First-principles data

Compound	Symmetry	Case	Theory	Remark	Result
zircon-type ZrSiO4	-	N at the O position (N_O), Q = +3, S = 1, ~C1	r2SCAN on HSE06 geometries	this charge is never the stable one; a lower, rearranged state exists	total spin population on the N atoms 1.48 electrons; total spin population on the O atoms 0.48 electrons; total spin population on the Si atoms 0.02 electrons; total spin population on the Zr atoms 0.02 electrons
carbon (C)	Fd-3m	substitutional Zr impurity (Zr_C), charge -1, spin 1/2, about D2d symmetry, nucleus: C with 4 C at 1.53 to 1.57 Å, 2.96 Å from the atom with the most spin, mean of 8 alike	DD-PBE0 on HSE06 geometries	-	isotropic HFCC for ¹³C 6.77 MHz; b(¹³C) (where A∥ = a + 2b) 0.42 MHz; net unpaired spin inside the atomic Voronoi polyhedron 0.009 electrons
γ-InSe (R3m) doped with Br on 3.12% of the Se sites (5.3×10²⁰ cm⁻³)	-	bulk layered crystal, ordered array of neutral dopants, site bonded to 3 In in the upper half of its layer (along z), undoped r2SCAN+rVV10 lattice, site symmetry 3m, no SOC	HSE06 on r2SCAN+rVV10 geometries	not checked against measurements; another form is close in energy, and other methods may prefer it	free-electron-to-donor ratio n/ND 1
near-interface W vacancy in the amorphous HfO2/monolayer WS2 stack	-	interface 2, 3.1 Å into the single-layer WS2, bonded to 6 S	r2SCAN+rVV10	one site in one model; a metastable level in HSE06; the carrier is trapped on other atoms nearby; the same calculation in HSE06 missed its lab check	Et − EV (0/-1, ML WS2) 0.56 eV
surface reaction ZrBr2* + H* ⟶ ZrBr* + HBr* over a ZrSi2(021) slab with Si termination, in the c < a < b axis setting	-	-	harmonic transition-state theory on optB88-vdW//rev-vdW-DF2	the same calculation in rev-vdW-DF2 missed its lab check on barriers; only an estimate, as no saddle converged	lg(kf/s⁻¹) at 200 °C, site-normalised, unit coverages -8.8; lg(kf/s⁻¹) at 300 °C, site-normalised, unit coverages -4.9; lg(kf/s⁻¹) at 400 °C, site-normalised, unit coverages -2.1; log₁₀(k_−1/s⁻¹), reverse step, per site with θ = 1 for each reacting adsorbate, T = 300 °C 12.6
α-Al2O3	R-3c	Li on Al's site, net spin 0 μB at charge 0 and 1 μB at charge -1	HISS	-	mass-weighted displacement ΔQ between charge states 0 and -1 4.93 amu^½ Å; largest single-atom relaxation between charge states 0 and -1 0.84 Å
Ca- and Ta-codoped o-Hf0.5Zr0.5O2 (Pca2₁), Ca at 6.25% and Ta at 12.5% of the cation sublattice	-	fully relaxed Hf13Zr13Ta4Ca2O64 supercell, one special quasi-random structure	DFT-LDA	not checked against measurements	ε∞ (mean) 5.37
Si3Ge (P-4m2) with Tl on 12.5% of the Ge sites (1.5×10²¹ cm⁻³)	-	ordered alloy, periodic array of neutral dopants, at the undoped r2SCAN lattice, no spin-orbit coupling	HSE06 on r2SCAN geometries	this method missed its lab check	theoretical energy gap change of the dopant-free host with an equal number of holes in a homogeneous neutralizing background -0.002 eV; m*h,opt of the undoped host at matched carrier density with jellium compensation 0.374 m_e; bare plasma energy of the undoped host with the same number of holes in jellium 2.36 eV
additional Pt atom in organosilicate glass (SiCOH) with a 25% fraction of CH2 bridging groups	-	q = 0 e, averaged over the simulation cells	r2SCAN+rVV10 on r2SCAN geometries	not checked against measurements; the glass is a bond-switching model; a lower path may be missing	migration barrier over 10 Å from the lowest-energy site 2.22 eV
amorphous In-Ga-Zn oxide (In:Ga:Zn = 10:1:1)	-	O atom (neighbours In at 2.07 Å (which has 5 O), In at 2.07 Å (5 O), In at 2.15 Å (6 O)), defect-free, quenched sample 6, rearranged to a lower form, 1 eV broadening, energy scale calibrated to ZnO's measured peak	r2SCAN with a full core hole	not checked against measurements; a learned potential made the glass	O K-edge absorption cross section at the 1st of 4 peaks 0.98 Mb; O K-edge absorption cross section at the 2nd of 4 peaks 0.61 Mb; O K-edge XAS peak height (absolute cross section, 3rd of 4 peaks) 0.69 Mb; photoabsorption cross-section σ at O K-edge peak 4 of 4 0.34 Mb
zinc-blende ZnSe	-	pair made of H at an interstitial site and a Zn vacancy (H_i–V_Zn), charge -1, C3v symmetry, local vibrational mode: the 2nd highest of 2, a bend or wag of H across its bond to Se, 2-fold degenerate	RPBE at r2SCAN's lattice	-	harmonic frequency calculated in the 64-atom host supercell with one k-point 482 cm⁻¹
IGZO (InGaZnO4)	P2/m	pair made of W at the In position and Mg at the Zn position (W_In–Mg_Zn), Ga and Zn ordered in rows, charge +2, spin 1/2, on the In site with 6 O at a mean 2.19 Å, about C1 symmetry, nucleus: Ga with 5 O at 1.85 to 2.11 Å, 3.63 Å from the atom with the most spin	HSE06 hybrid DFT	sensitive to the k-mesh; the isotropic part lacks core polarization	⁶⁹Ga principal hyperfine coupling constant (smallest in magnitude) 26.2 MHz; intermediate-magnitude principal value of the ⁶⁹Ga hyperfine tensor 26.3 MHz; ⁶⁹Ga principal hyperfine coupling constant (largest in magnitude) 30.5 MHz
gas-phase dissociation of the TeCl(NiPr2)⁺ cation to TeCl plus a rearranged NiPr2⁺	-	-	ωB97M-V//ωB97X-D3(BJ)	not checked against measurements; the ion is at best metastable	D(0 K) -1.06 eV
baddeleyite (zirconia)	-	pair made of Nb at the Zr position and F at the O position (Nb_Zr–F_O), charge 0, spin 1, on the O site with 3 Zr at a mean 2.09 Å, about C1 symmetry, nucleus: F with 2 Zr at 2.15 to 2.26 Å and 1 Nb at 2.22 Å, part of the defect, 2.22 Å from the atom with the most spin	HSE06 hybrid DFT	in a test radical the isotropic part was over 25% off the all-electron value	principal fluorine-19 hyperfine coupling closest to zero -5.34 MHz; intermediate-magnitude principal value of the ¹⁹F hyperfine tensor -18.0 MHz; largest-magnitude ¹⁹F HFC tensor principal component 19.2 MHz; core contribution to the ¹⁹F Fermi-contact hyperfine coupling -6.98 MHz
clean In-adatom InN(0001)-(2×2) surface	-	reaction GeH4(g) → GeH3* + H* (dissociative adsorption; GeH3 goes to the In rest atom and H to the In adatom) at an adatom and the nearest rest atom (bare In and bare In), lateral cell area of 1.30 nm²	r2SCAN+rVV10	this method missed its lab check on barriers; the path was followed in a higher electronic state	ΔE‡ measured from the infinitely separated reactants 0.17 eV
scandium and tungsten co-doped ZrO2, monoclinic P21/c polymorph, 6.25% and 3.12% of cation sites respectively	-	fully relaxed Zr29Sc2WO64 supercell, one special quasi-random structure	r2SCAN meta-GGA	not checked against measurements	ΔE vs. Pca2_1 -48.9 meV per formula unit
otherwise H-passivated (111) surface of Si	-	band of the Si-H stretch of SiH bonded to three Si (one mode per cell) at the reacting site after the step SiH2Cl2(g) → SiH2Cl* + Cl* (at two neighbouring top atoms (bare Si and bare Si)), A_cell = 1.2 nm²	rev-vdW-DF2	not checked against measurements; the product may have lower forms	out-of-plane IR intensity per cell 5.4 km/mol
F-terminated amorphous HfO2 (6.7 F nm⁻²)	-	surface Hf atom (bonded to 7 O, and to F of the adsorbate; 4.5 Å below the adsorbate-free surface's top heavy atom) beside reacted ClF3 (split into ClF2 (on Hf) and F (on Hf)), surface coverage 0.84 nm⁻²	PBEsol ΔSCF on r2SCAN+rVV10 geometries	its lab check passed, but had no case like this; one small patch, and a learned potential made the glass; the surface is metastable, as it has a lower form; other products may be lower; less sure for a transition metal in a compound	ΔBE(Hf 4f7/2) vs. the substrate peak 0.10 eV
Mo(CH2CHCH2)4(ads) → Mo(CH2CHCH2)3(CH2CHCH)(ads) + H(ads) on Mo(110) at a NH precoverage of 9.1 nm⁻²	-	lateral cell area: 1.75 nm²	optB88-vdW//rev-vdW-DF2	the same calculation in rev-vdW-DF2 missed its lab check on clean surfaces' barriers; the layer has a lower arrangement that the search missed; the layer rearranges into a higher form than its reference, and a lower one may exist; a lower path may have been missed; any barrier to entering the layer is left out	ETS − E(gas-phase reactant) -0.20 eV
polar orthorhombic (Pca21) HfO2 with Ca on 6.25% of the cation sites and compensating vacancies on 3.12% of the O sites	-	uniform switching through the tetragonal structure, (001) film, ε_biax = +2%, one quasirandom Hf30Ca2O62 cell	HSE06 on r2SCAN+rVV10 geometries	-	theoretical Eg (at the transition state) 5.55 eV
In2O3 (space group Ia-3) with 6.25% of the In atoms replaced by P (1.9×10²¹ cm⁻³)	-	neutral dopant in a periodic supercell, site coordinated by 6 O, undoped r2SCAN lattice parameters, site symmetry 2, without SOC	LAK on r2SCAN geometries	the same calculation in HSE06 missed its lab check; the host is distorted throughout the cell	absorption-edge blueshift of the pristine host in the rigid-band approximation (RBA) at equivalent electron doping 2.298 eV; m*_opt (undoped host, rigid bands, same electron concentration) 0.726 m_e; bare plasma frequency ωp of the pristine host under rigid-band n-type doping to the same carrier density 2.69 eV
amorphous In-Ga mixed oxide with a molar In-to-Ga ratio of 1:5	-	O atom (bonded to 3 Ga; 3.69 Å from the defect) at an O vacancy holding one H (charge +1; as H on metal; the missing O was bonded to 4 Ga; nearest metals Ga at 1.9 Å, Ga at 2.1 Å, Ga at 2.5 Å, Ga at 2.7 Å and Ga at 3.0 Å)	LAK on r2SCAN geometries	such values missed their lab check; a learned potential made the glass; the structure isn't a minimum in HSE06; includes a lasting rearrangement of the glass	nuclear quadrupole coupling constant C_Q of ¹⁷O 4.04 MHz
cluster of 6 Mn atoms on Pt(111)	-	energetically best arrangement flat on the substrate	r2SCAN+rVV10	-	d_min(Mn-Mn) in the cluster 2.84 Å; d_min to surface Pt 2.49 Å; overall charge state of the cluster from Bader charge analysis 3.79 e; net spin magnetization of the cluster by Hirshfeld partitioning 0.2 Bohr magnetons; binding energy of the cluster to the surface, relative to the free cluster in the same frozen geometry (positive if bound) 19.19 eV
the first transition state in the aqueous cleavage of the Si-N bond of SiF3-NHSiH3 (a cluster model of silicon nitride) by water	-	no further explicit waters, etchant at 1 mol/L, associative path; at this point: Si-O forms and H transfer	B3LYP-D4/C-PCM	-	r(Si–N_leaving) 1.809 Å; magnitude of the imaginary vibrational frequency 1480 cm⁻¹; length of the partially formed Si-O bond 1.871 Å; forming bond–leaving group bond angle 77 °